Calculated properties

SevenNet-0 (machine-learned potential) predicts that Hf<sub>2</sub>CuH<sub>2</sub> in No. 139 (remark: doubtful: it relaxed to a cell whose proportions differ from the given one's by over 8%) has an elastic tensor component C<sub>44</sub> of 33.39 GPa, a Poisson's ratio ν<sub>H</sub> in the Hill approximation of 0.417, an isotropic aggregate V<sub>P</sub> of 3.547 km s⁻¹, a transverse wave speed c<sub>T</sub> in a polycrystalline solid of 1.340 km s⁻¹ and a Debye temperature from elastic constants of 197.2 K. MACE-MPA-0 (machine-learned potential) gives Zn<sub>3</sub>Al<sub>5</sub> in No. 166 an elastic tensor component C<sub>44</sub> of 24.55 GPa, a Poisson's ratio ν<sub>H</sub> in the Hill approximation of 0.390, an isotropic aggregate V<sub>P</sub> of 4.682 km s⁻¹, a transverse wave speed c<sub>T</sub> in a polycrystalline solid of 1.991 km s⁻¹ and a Debye temperature from elastic constants of 265.3 K. PET-OMat-S (machine-learned potential) predicts that ordered Hf<sub>0.5</sub>Ti<sub>0.5</sub>NiGe<sub>2</sub> in No. 99 has an elastic tensor component C<sub>44</sub> of 82.18 GPa, a Poisson's ratio ν<sub>H</sub> in the Hill approximation of 0.273, an isotropic aggregate V<sub>P</sub> of 4.910 km s⁻¹, a transverse wave speed c<sub>T</sub> in a polycrystalline solid of 2.744 km s⁻¹ and a Debye temperature from elastic constants of 365.8 K. PET-OMAD-S (machine-learned potential) predicts that GaAlS<sub>3</sub> in No. 161 has an elastic tensor component C<sub>44</sub> of 32.62 GPa, a Poisson's ratio ν<sub>H</sub> in the Hill approximation of 0.311, an isotropic aggregate V<sub>P</sub> of 6.429 km s⁻¹, a transverse wave speed c<sub>T</sub> in a polycrystalline solid of 3.369 km s⁻¹ and a Debye temperature from elastic constants of 431.9 K. PET-MAD-S 1.6 (machine-learned potential) gives NbV<sub>2</sub>RuN<sub>4</sub> in No. 156 an elastic tensor component C<sub>44</sub> of 217.0 GPa, a Poisson's ratio ν<sub>H</sub> in the Hill approximation of 0.253, an isotropic aggregate V<sub>P</sub> of 8.364 km s⁻¹, a transverse wave speed c<sub>T</sub> in a polycrystalline solid of 4.812 km s⁻¹ and a Debye temperature from elastic constants of 752.6 K. SevenNet-l3i5 (machine-learned potential) predicts that TaNb<sub>5</sub>N<sub>6</sub> in No. 155 has an elastic tensor component C<sub>44</sub> of 174.0 GPa, a Poisson's ratio ν<sub>H</sub> in the Hill approximation of 0.269, an isotropic aggregate V<sub>P</sub> of 8.000 km s⁻¹, a transverse wave speed c<sub>T</sub> in a polycrystalline solid of 4.494 km s⁻¹ and a Debye temperature from elastic constants of 667.9 K. PET-OMAD-S (machine-learned potential) predicts that Sc<sub>5</sub>Al<sub>2</sub>N<sub>7</sub> in No. 166 has an elastic tensor component C<sub>44</sub> of 140.2 GPa, a Poisson's ratio ν<sub>H</sub> in the Hill approximation of 0.220, an isotropic aggregate V<sub>P</sub> of 9.853 km s⁻¹, a transverse wave speed c<sub>T</sub> in a polycrystalline solid of 5.907 km s⁻¹ and a Debye temperature from elastic constants of 893.4 K. PET-MAD-S 1.6 (machine-learned potential) gives Sr<sub>2</sub>RuAuSi<sub>2</sub> in No. 115 (remark: doubtful: it relaxed to a cell whose proportions differ from the given one's by over 8%) an elastic tensor component C<sub>44</sub> of 38.87 GPa, a Poisson's ratio ν<sub>H</sub> in the Hill approximation of 0.192, an isotropic aggregate V<sub>P</sub> of 3.217 km s⁻¹, a transverse wave speed c<sub>T</sub> in a polycrystalline solid of 1.985 km s⁻¹ and a Debye temperature from elastic constants of 228.8 K.